{"formula": "wurtzite AlN", "case": "Ti incorporated on the Al sublattice complexed with Li incorporated on the Al sublattice, charge +1, spin 1, about C1 symmetry, nucleus: Al with 4 N at 1.87 to 1.89 Å, 4.61 Å from the atom with the most spin", "xc": "DD-PBE0 on HSE06 geometries", "remark": "the ground state is unsure; the isotropic part lacks core polarization", "a_iso(²⁷Al) [MHz]": -13.5, "²⁷Al dipolar hyperfine coupling b (A∥ = a_iso + 2b) [MHz]": 0.65}